First-principles data

Q: What does DFT-r2SCAN give for dinickel silicide in Pnma, orthorhombic (structure type Co2Si, b < a < c, shear plane (101), shear direction [010], all other σij = 0)?
A: The distance between the Ni-Si neighbours that the load stretches most (at 0% shear strain) is 2.548 Å, the distance between the Ni-Si neighbours that the load stretches most (at 1.4% shear strain) is 2.577 Å, the distance between the Ni-Si neighbours that the load stretches most (at 3.5% shear strain) is 2.624 Å, the distance between the Ni-Si neighbours that the load stretches most (at 7% shear strain) is 2.712 Å, the distance between the Ni-Si neighbours that the load stretches most (at 10.5% shear strain) is 2.816 Å and the distance between the Ni-Si neighbours that the load stretches most (at 14% shear strain) is 2.929 Å.

Q: What does LAK on r²SCAN geometries give for a Zn atom (bonded to 4 O; 3.83 Å from the defect) at interstitial H (charge -1; as H on metal; nearest metals In at 2.0 Å, In at 2.1 Å, In at 2.8 Å, In at 3.0 Å and Zn at 3.0 Å) in amorphous In-Zn oxide (In:Zn = 2:1) (remark: such values missed their lab check; a learned potential made the glass; usually not the lowest form at this charge; includes a lasting rearrangement of the glass)?
A: The quadrupole coupling C_Q of ⁶⁷Zn is 23.9 MHz.

Task: estimate the rev-vdW-DF2 result for H transfer to the surface (SiH2I2* → SiHI2* + H*) on the Si-terminated TaSi2(10-12) slab with a preadsorbed I layer of 6.5 atoms nm⁻² (slab area 1.53 × 10⁻¹⁴ cm² per cell) (remark: this method missed its lab check on clean surfaces' barriers; the barrier may be far too high, as the path may not begin at the reactant's lowest pose; the surface itself rearranges; the search may have missed a lower arrangement of the layer; a lower path, on which other bonds change too, may exist; it binds differently on the clean surface; the clean surface's value is doubtful).
Answer: energy of the transition state less that on the clean surface, both relative to the gas 2.91 eV

Task: estimate the r²SCAN+rVV10 result for the reaction GeH2* → Ge* + H2(g) (elimination from an adsorbed fragment; the group's H leaves with one of its own H atoms) bridging the two atoms of one dimer (Ge and Ge) on otherwise H-covered Ge(001)-2×1 (2.56 nm² cell) (remark: the surface rearranged as it relaxed).
Answer: zero-point correction to the activation barrier -0.08 eV and zero-point correction to the reaction energy (to the separated products) -0.12 eV

Q: What does r²SCAN+rVV10 give for a surface Hf atom (bonded to 6 O, and to F of the adsorbate; 1.2 Å below the adsorbate-free surface's top heavy atom) beside intact adsorbed hexafluorobutadiene on pristine monoclinic HfO2(001) (adsorption density 0.95 nm⁻²) (remark: the surface is metastable, as it has a lower form; at best metastable, as a reacted form is lower; a bond of the surface opens)?
A: The shortest bond length Hf-O is 1.99 Å, the longest bond length Hf-O is 2.28 Å and the bond length Hf-F (to the adsorbate) is 2.35 Å.

Q: What does RPBE//r²SCAN+rVV10 give for the reaction O-Co(C5H5)* + N2H4 → O-Co(NHNH2)* + CpH (co-reactant's ligand exchange; following O-H* + CoCp2 → O-Co(C5H5)* + CpH; the grafted Co is bonded to one O and one OH of the surface) on SiO2(101) surface (α-cristobalite) bearing 4.9 OH/nm² as single silanols (slab model with a 1.63 nm² lateral cell) (remark: r2SCAN+rVV10 missed its lab check on barriers; a lower path may exist; a spin crossing wasn't calculated; its electronic state is in doubt; other bonds change too; the reference surface isn't in its lowest form)?
A: The overall barrier (largest rise from any state to a later one, desorption included) is 1.49 eV.

Q: What does DFT-r2SCAN give for a Zn atom (bonded to 4 O; 2.74 Å from the defect) at an O vacancy with one H 2.9 Å away (charge -1; as H on metal; the missing O was bonded to 3 Ga; the metals nearest to the vacant site are Ga at 1.5 Å, Ga at 1.6 Å, Ga at 2.1 Å, Ga at 3.1 Å and Ga at 3.5 Å) in amorphous Ga-Zn-O with Ga:Zn = 5:1 (remark: not checked against measurements; a learned potential made the glass; metals trap two of the electrons; without the cell's charged background, about 0.2 eV higher per unit of positive charge; with the core hole its sign may differ)?
A: The initial-state Zn 1s binding-energy shift (relative to its element's mean in the defect-free film) is 0.04 eV and the initial-state Zn 1s binding-energy shift (relative to the same atom without the defect) is 0.05 eV.

Task: estimate the DFT-PBEsol result for the band of the scissor of NH2 bonded to Hf and Si (3 modes per cell) at the reacting site after the step N-H* + HfBr4 → N-HfBr3* + HBr on β-Si3N4(0001) with 6.0 NH2 and 6.0 NH per nm² (1.5 nm² cell) (remark: not checked against measurements; the product may have lower forms).
Answer: infrared intensity (per cell, field normal to the surface) 19 km/mol

Q: What does r²SCAN+rVV10//rev-vdW-DF2 give for (CH3)3CNH2 on Rh(111) with 2.5 Me-amd nm⁻² preadsorbed (1.57 nm² cell, Me-amd: N,N'-dimethylacetamidinate) (remark: the same calculation in rev-vdW-DF2 missed its lab check on clean surfaces; the slab's lower magnetic state isn't used)?
A: The adsorption energy (negative if bound) is -1.35 eV.

Task: estimate the r²SCAN+rVV10 result for InMe3 adsorbed on bare WC(0001), ending in W (coverage 1.14 per nm², reacted: split into InCH3 (on W) and 2 × CH3 (on W), 2 In-C bonds opened) (remark: this method missed its lab check).
Answer: reactive adsorption energy from the gas (negative if exothermic) -5.01 eV

Task: estimate the r²SCAN on r²SCAN+rVV10 geometries result for a Ta atom (in C12H29N3Ta; bonded to 3 N, and to 3 O of the surface) of the adsorbed product of the step O-H* + Ta(NtBu)(NEt2)3 → O-Ta(NtBu)(NEt2)2* + HNEt2 on hydroxyl-covered (0001) face of alpha-Al2O3 bearing 15.3 bridged OH groups per square nanometre (adsorption density 0.73 nm⁻²) (remark: the product may have lower forms).
Answer: Bader charge of Ta (ground state) 2.57 e, Bader charge of Ta (with the core hole, counting its charge) 2.36 e and adsorbate's gain of Bader electrons with the core hole (which overstates the charge transfer) 0.30

Task: estimate the r²SCAN+rVV10 result for centrosymmetric orthorhombic (Pbcn) HfO2 with Y dopants on 6.25% and Mo dopants on 3.12% of the metal sites (fully relaxed Hf29Y2MoO64 supercell, one special quasi-random structure).
Answer: effective coordination number of O 2.8 and mean bond length of O 2.073 Å

Task: estimate the PBEsol on r²SCAN geometries result for vacancy-assisted Re migration in nickel monoaluminide in Pm-3m, cubic (substitutional on the Ni site, paired with V_Ni) (remark: the same calculation in r2SCAN missed its lab check).
Answer: activation energy of diffusion at a fixed vacancy concentration 3.43 eV

Task: estimate the DD-PBE0 on HSE06 geometries result for the Al-Sr pair (Al(La)–Sr(La)) in hexagonal lanthanum oxide in P-3m1, trigonal (charge 0, spin 1/2, about C1 symmetry, nucleus: La with 7 O at 2.33 to 2.70 Å, 2.63 Å from the atom with the most spin) (remark: a lower, rearranged state exists; the isotropic part lacks core polarization).
Answer: isotropic ¹³⁹La hyperfine coupling a 7.33 MHz and axial ¹³⁹La hyperfine coupling b (A∥ = a + 2b) 27.0 MHz

Q: What does RPBE-D3//r²SCAN+rVV10 give for acetylacetone (enol) adsorbed on bare tetragonal SrTiO3(001), TiO2-ended (coverage 0.83 per nm², reacted: split into C5H7O2 (on Ti) and H (on O), 1 O-H bond opened) (remark: the real surface's reconstruction is left out; other products may be lower)?
A: The reactive adsorption energy from the gas (negative if exothermic) is -2.07 eV.

Task: estimate the r²SCAN+rVV10 result for antipolar orthorhombic (Pbca) ZrO2 with Ti on 12.5% of the cation sites (clamped to the polar phase's (001) plane at 0% biaxial strain, in its own lowest orientation, one quasi-random Zr28Ti4O64 cell).
Answer: volume per cation site 32.88 Å³ and mean in-plane stress (positive if tensile) 0.2 GPa